the second transition state in the aqueous cleavage of the Si-N bond of Si(OSiH3)(NH2)2-NHSiH3 (a cluster model of silicon oxynitride) by H2PO4⁻, 3 further explicit waters, etchant at 1 mol/L, associative path; at this point: H transfer
functional: B3LYP-D4/C-PCM
r(Si–N_leaving): 1.876 Å
modulus of the imaginary frequency ωi: 746 cm^-1

the first intermediate in the aqueous cleavage of the Si-N bond of Si(NH2)2(OH)-NHSiH3 (a cluster model of silicon nitride) by H3PO4, no further explicit waters, etchant at 1 mol/L, associative path; at this point: adduct
functional: B3LYP-D4/C-PCM
r(Si–N_leaving): 1.720 Å

fifth transition state in the aqueous cleavage of the Si-N bond of Si(NH2)2(OH)-NH2 (a cluster model of silicon nitride) by HF with HCl, 3 further explicit waters, etchant at 1 mol/L, its parts already together, associative path; at this point: Si-N breaks
functional: B3LYP-D4/C-PCM
r(Si–N_leaving): 2.832 Å
modulus of the imaginary frequency ωi: 113 cm^-1

second intermediate in the aqueous cleavage of the Si-N bond of Si(CH3)(NH2)2-NHSiH3 (a cluster model of SiCN) by F⁻ with NH4⁺, 3 further explicit waters, etchant at 1 mol/L, its parts already together, associative path; at this point: adduct
functional: B3LYP-D4/C-PCM
r(Si–N_leaving): 1.754 Å
internuclear separation R(Si–F) of the new bond: 1.931 Å
∠(new bond, bond to LG): 84 deg

fourth transition state in the aqueous cleavage of the Si-N bond of Si(NH2)2(OH)-NH2 (a cluster model of silicon nitride) by F⁻, 3 further explicit waters, etchant at 1 mol/L, associative path; at this point: Si-N breaks
functional: B3LYP-D4/C-PCM
r(Si–N_leaving): 2.408 Å
modulus of the imaginary frequency ωi: 163 cm^-1

third transition state in the aqueous cleavage of the Si-N bond of Si(NHSiH3)(NH2)2-NH2 (a cluster model of silicon nitride) by OH⁻ with N(CH3)4⁺, 3 further explicit waters, etchant at 1 mol/L, its parts already together, associative path; at this point: Si-N breaks
functional: B3LYP-D4/C-PCM
r(Si–N_leaving): 2.625 Å
modulus of the imaginary frequency ωi: 108 cm^-1

second transition state in the aqueous cleavage of the Si-N bond of Si(CH3)(NH2)2-NHSiH3 (a cluster model of SiCN) by two HF, 3 further explicit waters, etchant at 1 mol/L, its parts already together, associative path; at this point: 2 H transfers
functional: B3LYP-D4/C-PCM
r(Si–N_leaving): 1.738 Å
modulus of the imaginary frequency ωi: 184 cm^-1

TS2 for cleavage of the Si–N bond of Si(OH)3–NH2 (silicon nitride cluster model) by aqueous HF, no further explicit waters, etchant at 1 mol/L, associative path; at this point: Si-N breaks
functional: B3LYP-D4/C-PCM
r(Si–N_leaving): 2.780 Å
modulus of the imaginary frequency ωi: 151 cm^-1

second intermediate of Si-N bond breaking in the aqueous etching of SiCN by H3PO4 (modeled with the SiF3-N(CH3)2 cluster), 3 further explicit waters, etchant at 1 mol/L, associative path; at this point: adduct
functional: B3LYP-D4/C-PCM
r(Si–N_leaving): 1.962 Å

second intermediate in the aqueous cleavage of the Si-N bond of Si(NH2)(OH)2-NH2 (a cluster model of silicon nitride) by HO2⁻ (keeping its O-O bond), 3 further explicit waters, etchant at 1 mol/L, associative path; at this point: adduct
functional: B3LYP-D4/C-PCM
r(Si–N_leaving): 2.033 Å

second transition state in the aqueous cleavage of the Si-N bond of SiCl(OH)2-NHSiH3 (a cluster model of nitride with leftover Cl) by F⁻, 3 further explicit waters, etchant at 1 mol/L, associative path; at this point: H transfer
functional: B3LYP-D4/C-PCM
r(Si–N_leaving): 1.900 Å
modulus of the imaginary frequency ωi: 880 cm^-1